We ran r2SCAN on a (10-11) slab of Ti2CuZn3 (P63/mmc) and found that its work function is 4.25 eV.

We ran r2SCAN on the (11-1) surface of LiV7As8 (C2/m) and found that its work function is 4.57 eV.

We ran r2SCAN on a (210) slab of LiNbRu2 (Fm-3m) and found that its work function is 3.89 eV.

We ran r2SCAN on a (010) slab of Pd2CoSi (Pnma) and found that its work function is 4.29 eV.

We ran PBEsol on a (10-11) slab of Hf3O (R-3c) and found that its work function is 3.30 eV.

We ran r2SCAN on a (11-20) slab of V8WGe (R-3m) and found that its work function is 4.63 eV.

We ran r2SCAN on the (102) surface of NbV2Si (P42/mmc) and found that its work function is 4.18 eV.

When a (0001) slab of Cr5Si3 (P63/mcm) is calculated with PBEsol, the work function is 4.34 eV.

When a (10-11) slab of AlB2-type TaB2 is calculated with r2SCAN, the work function is 4.43 eV. As measured, TaB2 (P6/mmm) has a work function of 4.09 eV (298 K).

When a (101) slab of LiCo2MoN4 (I-42m) is calculated with r2SCAN, the work function is 4.14 eV.

When a (11-20) slab of rhombohedral LaNiO3 is calculated with r2SCAN, the work function is 5.71 eV.

When a (0001) slab of Cr2Mn (P-3m1) is calculated with r²SCAN+rVV10, the work function is 3.84 eV.

We ran r2SCAN on the (10-10) surface of W4Tc (R-3m) and found that its work function is 4.33 eV.

When the (110) surface of LuCoC (P4/mmm) is calculated with r2SCAN, the work function is 3.86 eV.

We ran r²SCAN+rVV10 on a (01-12) slab of Ni4Pd (R-3m) and found that its work function is 4.81 eV.

When the (100) surface of Rb2Au3In (Pmma) is calculated with r2SCAN, the work function is 3.07 eV.

We ran r2SCAN on a (001) slab of NbIrCu (Pnma) and found that its work function is 4.76 eV.

When the (110) surface of V5Rh3 (P-4m2) is calculated with r2SCAN, the work function is 4.16 eV.

When a (151) slab of Mn2RhPd2 (Cmmm) is calculated with r2SCAN, the work function is 4.68 eV.

We ran r2SCAN on a (10-12) slab of CoIr (P63/mmc) and found that its work function is 5.06 eV.

When a (103) slab of PaMnCoSi2 (P4/nmm) is calculated with r2SCAN, the work function is 3.90 eV.

We ran r2SCAN on a (20-1) slab of Sc2Mn3Si (C2) and found that its work function is 3.29 eV.

We ran r2SCAN on a (010) slab of CoRhGe (Cmcm) and found that its work function is 4.45 eV.

We ran r2SCAN on a (10-10) slab of ScFeGe (P-62m) and found that its work function is 3.13 eV.